Computed values

r2SCAN+rVV10//rev-vdW-DF2 gives the reaction CH3CH* + O* → CH3C* + OH* on Ru(0001) (remark: the same calculation in rev-vdW-DF2 missed its lab check) a barrier height from the separately adsorbed reactants of 1.78 eV.
transition-state theory on rev-vdW-DF2//r2SCAN+rVV10 predicts that the reaction MoCl5 → MoCl4* + Cl* at a full inhibitor layer of acetic acid (bound by AcOH + OH* → C2H3O2* + H2O; 4.5 per nm²) on hydroxylated m-ZrO2(-111) surface (4.5 bridging OH/nm²) (1.33 nm² supercell, gas pressure 10 Pa) (remark: not checked against measurements; a higher saddle may lie on the way; a surface atom is drawn up, over an unknown barrier; an unconfirmed saddle; other bonds change too; with estimated vibrations) has a log10 of the back-reaction rate constant in s⁻¹ at 400 °C of -0.3.